* Mo5S3Se7 in Cm, neutral Mo vacancy (site 5 of 5), 45 atoms per supercell: r2SCAN+D3(BJ) average outward relaxation of the first-neighbor shell around the defect 0.010 Å, maximum displacement of a host atom from its unrelaxed position 0.139 Å